Compound	Case	Method	Remark	Activation barrier (from the adsorbed state) [eV]	Transition-state energy (relative to the separated reactants) [eV]	Reverse barrier (from the adsorbed products) [eV]
(10-10) α-quartz SiO2 bearing 7.6 vicinal OH groups per nm²	etch step (*O)3Si(OH) + HF(g) + H2O(g) → (*O)2SiF(OH) + *OH + H2O(g) (HF breaking the Si-O back bond, with H2O as the proton's relay), cell area 1.31 nm²	HSE06-D3(BJ)//r2SCAN+rVV10 with a ωB97M-V cluster correction	r2SCAN+rVV10 missed its lab check on barriers; a higher saddle may lie on the way	2.02	0.75	0.90